Crystal	Symmetry	Theory	Result
HgZnS2	I-42d	r2SCAN	volume per atom 22.5 Å³ per atom
W2Mo2GeSi7	P4mm	PET-MAD-S 1.6 (machine-learned potential)	bulk elastic modulus 192 GPa